Simulation summary

With r2SCAN+D3(BJ)-ATM, we obtain for ordered CuIn$_{0.5}$Ga$_{0.5}$O$_2$ (space group P$\bar{6}$m2, no. 187) a calculated E$_g$ (direct) of 1.442 eV.
With GW (G₀W₀@r2SCAN), we obtain for orthorhombic I a calculated E$_g$ (direct) of 2.169 eV. Experimentally, it has a band gap of 1.24 eV.